Computed values

Within r2SCAN+rVV10, the reaction PH2C(CH3)3(g) → PHC(CH3)3* + H* (dissociative adsorption; PHC(CH3)3 goes to the Ge rest atom and H to the Ge adatom) at an adatom and the nearest rest atom (bare Ge and bare Ge) on clean adatom-covered Ge(111)-(2×2) surface (1.66 nm² surface cell) is found to have a length of the new P-Ge bond in the product of 2.34 Å and a length of the new H-Ge bond in the product of 1.55 Å.